DFT results

Formula; Symmetry; Case; Method; Ionization potential [eV]
hexagonal La2O2S; P-3m1, trigonal; (11-20) face, d_slab = 10.2 Å; PBE; 4.16